SiS, 2D form; LDA; calculated energy gap between occupied and unoccupied states 0.173 eV
ordered WSe0.5Te1.5 (P-3m1), neutral Te interstitial, 48-site supercell; mBEEF (remark: doubtful: the cells may differ in a second way, such as a distortion that only some of them made, so their differences needn't come from the stated change); calculated energy gap between occupied and unoccupied states 0.188 eV
Sn3SeTe2 (P-3m1), As incorporated on the Se sublattice, 1 in every 4 substituted; LDA (VWN); calculated energy gap between occupied and unoccupied states 0.000 eV
SnGe13 (R3m), neutral vacant Ge site (site 13 of 13), 42-site supercell; r²SCAN; calculated energy gap between occupied and unoccupied states 0.000 eV
tetragonal VLaO4 (I41/amd), Ir incorporated on the vanadium sublattice, 1 in every 6 substituted; DD-r2SCANH; calculated energy gap between occupied and unoccupied states 2.801 eV
In3Al2N3P2 (Cm), Zn substituting for In (site 2 of 3), 1 in 9; HSE; calculated energy gap between occupied and unoccupied states 0.000 eV
chalcopyrite ZnSnP2 (I-42d), Nb substituting for Sn, 1 in 8; DD-r2SCANH; calculated energy gap between occupied and unoccupied states 0.481 eV; total magnetization of the cell 1 μB; largest single-site spin moment (m_max) 0.651 μB
Ga5InAs3Sb3 (Pmm2), neutral vacant Sb site (site 3 of 3), 24-site supercell; BLYP; calculated energy gap between occupied and unoccupied states 0.000 eV
WCl4 (C2/m), neutral Cl interstitial, 40-site supercell; HSE; calculated energy gap between occupied and unoccupied states 0.819 eV; total magnetization of the cell 1 μB; largest single-site spin moment (m_max) 0.341 μB
MoW3S6Te2 (P-6m2); rev-vdW-DF2; calculated energy gap between occupied and unoccupied states 0.026 eV
Ga4In2N5As (P3), neutral vacant Ga site (4-fold site), 36-site supercell; DD-r2SCANH; calculated energy gap between occupied and unoccupied states 0.884 eV; total magnetization of the cell 3 μB; largest single-site spin moment (m_max) 0.676 μB
Sn4ZrS7Se3 (P3m1), P incorporated on the Se sublattice (site 1 of 3), 1 in every 9 substituted; DD-r2SCANH; calculated energy gap between occupied and unoccupied states 0.000 eV
MgCaRb2Sb2 (P-4m2), neutral Rb antisite on the Ca site, 24-site supercell; DD-RSH-CAM; calculated energy gap between occupied and unoccupied states 0.000 eV; total magnetization of the cell 1 μB; largest single-site spin moment (m_max) 0.154 μB
ordered Ge0.3125Si0.6875 (Cm), neutral vacant Si site (site 8 of 11), 32-site supercell; GFN1-xTB (tight binding); calculated energy gap between occupied and unoccupied states 0.000 eV
Ni3PdTiZr2As4 (P1), neutral H in an interstitial position, 33-site supercell; GGA-PBEsol; calculated energy gap between occupied and unoccupied states 0.000 eV
chalcopyrite ZnGeAs2 (I-42d), Ir substituting for Zn, 1 in 8; HSE; calculated energy gap between occupied and unoccupied states 0.000 eV